- wolframite InTaO4, P_O (next to 1 In and 2 Ta), 3.12% P: N12 total spin moment per cell 1 μB, maximum spin magnetic moment on a single atom 0.320 μB
- Mg2SiO4 in P-3m1, Re_Mg (site 1 of 2), 1 in 8: HSE06+SOC (remark: doubtful) total spin moment per cell 0.309 μB, maximum spin magnetic moment on a single atom 0.327 μB, largest magnitude of the atomic orbital moment μL 0.308 μB
- SrAgBiSe3 in P2_1/m, Sn_Bi, 1 in 4: PBEsol (remark: doubtful) total spin moment per cell 0.147 μB, maximum spin magnetic moment on a single atom 0.026 μB
- MgNbRuAl in F-43m, neutral Al_Nb, 32-atom cell: r2SCAN (remark: doubtful: the moment doesn't fit the electron count, so bands are partly filled on this k-mesh) total spin moment per cell 0.664 μB, maximum spin magnetic moment on a single atom 0.044 μB
- titanite-type CaGe2O5 in C2/c, Mg_Ge (4-fold site), 12.5% Mg: LDA total spin moment per cell 2 μB, maximum spin magnetic moment on a single atom 0.517 μB
- LaCuSe2 in P2_1/c, P_Se (3-fold site), 1 in 16: HSE06 (remark: doubtful) total spin moment per cell 1 μB
- Ca2In4O7N in P1, far pair: PBEsol total spin moment per cell 2 μB, maximum spin magnetic moment on a single atom 0.589 μB, energy change ΔE on forming the pair from isolated defects -0.030 eV
- AuCoO2 in R-3m, neutral V_Co, 28-atom cell: PBEsol+U (remark: doubtful: the run may have ended in a false, metastable or unconverged electronic or spin state) total spin moment per cell 21 μB, maximum spin magnetic moment on a single atom 2.969 μB